DFT results

## NiRh₆Ir₅ (Cmmm), Mössbauer signal from 193Ir nuclei
DFT-r2SCAN results
site-averaged isomer shift δ_IS (rel. to Ir metal): 0.57 mm/s